{"formula": "Ta4Pd3S16", "sg": "C2/m", "xc": "r2SCAN+rVV10", "electronic density of states N(E_F) with SO coupling [per eV per atom]": 0.11}
{"formula": "KCaCrCl6", "sg": "P-31c", "xc": "r2SCAN+U+rVV10 shifted to the HSE06 gap", "long-wavelength refractive index": 1.70, "electronic part of the relative permittivity (ε_el)": 2.90, "index of refraction n for 589 nm light": 1.73, "optical anisotropy Δn in the long-wavelength limit": 0.018, "birefringence value (Δn) at λ = 589 nm": 0.020, "constringence": 30}
{"formula": "Mo6Co7 μ phase", "xc": "r²SCAN", "R(450 nm) [%]": 58, "R(550 nm) [%]": 59, "R(633 nm) [%]": 64, "R(650 nm) [%]": 65}
{"formula": "Sr2Pt3AuSi4", "sg": "P-4m2", "xc": "r²SCAN", "hyperbolic bandwidth [eV]": 0.00, "average imaginary part of the interband relative permittivity (800–2500 nm)": 39}